First-principles data

| Crystal | Symmetry | Case | Method | Remark | Result |
|---|---|---|---|---|---|
| InGa3P2As2 | Amm2 | Sn substituting for As, 1 in 8 | LDA | doubtful | net spin moment of the cell 0.000 μB; largest spin moment on one atom 0.000 μB |
| Ti2CoPd | P4/mmm | (110) surface, 4.0 Å film | r2SCAN | doubtful | density of states within about 0.2 eV of the Fermi level 0.812 states/eV per atom; spin polarisation near the Fermi level 19.07 %; largest spin moment on one atom 1.109 μB |
| TiAg2 | P6/mmm | - | PBEsol | - | elastic Debye temperature 290.2 K |
| PdGeBi | C2/m | - | MACE-MPA-0 (machine-learned potential) | - | bulk modulus 64 GPa |
| In5Ga2PSb6 | R3m | Sn substituting for In (site 4 of 5), 20% Sn | HSE06 | doubtful: the moment doesn't fit the electron count, so bands are partly filled on this k-mesh | theoretical gap between filled and empty levels 0.000 eV; net spin moment of the cell 0.778 μB; largest spin moment on one atom 0.188 μB |
| Y4Al2O | - | (100) slab, thickness: approx. 11 Å, indexing: ordered cell, substitution: Sc for outermost Y | r2SCAN | - | density of states within about 0.2 eV of the Fermi level 0.787 states/eV per atom |
| Ca3Mg2Ag | C2/m | Ag_Mg (q = 0) defect (next to 4 Ag, 8 Ca and 2 Mg), 36-atom cell, μi = μi(pure element) | r²SCAN+SOC | doubtful: it includes the strain energy of another functional's geometry | formation energy -0.47 eV |
| Pt3Te2 | R32 | - | SCAN+rVV10 | - | theoretical band gap 0.00 eV |